Simulation summary

| formula | space group | method | remark | net magnetization [μ_B/atom] |
|---|---|---|---|---|
| lanthanum iridium boride LaIr₂B₂ | Fddd | DFT-r2SCAN | - | 0.00 |
| scandium selenide ScSe | P6₃/mmc | DFT-r2SCAN | - | 0.00 |
| lithium uranium chloride Li₂UCl₆ | P-31m | DFT-r2SCAN | the magnetic order is undecided | 0.22 |
| scandium carbide Sc₃C | C2/m | DFT-r2SCAN | the magnetic order is undecided | 0.17 |
| radium iridium oxide Ra₃Ir₂O₉ | R-3c | DFT-r2SCAN | - | 0.00 |
| Re-Pd compound RePd | P4/mmm | DFT-r2SCAN | - | 0.00 |
| TiFeCoAl | F-43m | DFT-r2SCAN | - | 0.00 |
| NaPrO2 | I41/amd | DFT-r2SCAN | 4f moments left out | 0.00 |
| cementite-type Pd₃Si | - | DFT-r2SCAN | - | 0.00 |
| Au2 Cd1 Ge1 S4 | Pna2₁ | DFT-r2SCAN | - | 0.00 |
| zirconium tin oxide Zr₃SnO₈ | P-43m | r2SCAN+rVV10 | - | 0.00 |
| scandium nickel silicide Sc₆Ni₂Si | P-62m | DFT-r2SCAN | the magnetic order is undecided | 0.15 |
| Zn5Te4S | I-4 | r2SCAN+rVV10 | - | 0.00 |
| Ag3 O4 Sb1 | P4₁22 | DFT-r2SCAN | - | 0.00 |
| scandium telluride ScTe₂ | Pnma | r2SCAN+U+rVV10 | - | 0.00 |
| neodymium silver arsenide NdAgAs₂ | P4/nmm | DFT-r2SCAN | 4f moments left out | 0.00 |
| B5 La1 Mg1 O10 | P2₁/c | DFT-r2SCAN | - | 0.00 |
| calcite-type AlBO₃ | R-3c | r2SCAN0 | - | 0.00 |
| B3 La1 O10 Sr4 | Cm | DFT-r2SCAN | - | 0.00 |
| Ti-W compound TiW₈ | I4/mmm | DFT-r2SCAN | - | 0.00 |
| Ca1 O1 S2 V1 | C2/m | r2SCAN+rVV10 | - | 0.21 |
| Ni1 O6 Te1 Ti1 | P312 | r2SCAN+U | - | 0.00 |
| Cd1 Ga4 S1 Sb4 | R3m | HSE06+D3 | - | 0.00 |
| magnesium iron germanide MgFe₆Ge₆ | P6/mmm | DFT-r2SCAN | - | 0.00 |
| Ag1 N1 O3 | R3m | r2SCANh | - | 0.00 |
| Cr2TiO5 | Cmcm | r2SCAN+U | - | 0.75 |
| F2 O1 V1 | Cc | r2SCAN+U | the magnetic order is undecided | 0.25 |
| cadmium nickel oxide Cd₂Ni₃O₈ | C2/m | r2SCAN+U | - | 0.00 |
| trirutile NiTa₂O₆ | - | r2SCAN+U | - | 0.00 |
| Al2 Ge1 Mg1 N4 | Pmn2₁ | DFT-HSE06 | - | 0.00 |
| lead bismuth selenide PbBi₂Se₄ | R-3m | HSE06+D3 | - | 0.00 |
| tantalum vanadium carbide Ta₂VC₃ | C2/m | DFT-r2SCAN | - | 0.00 |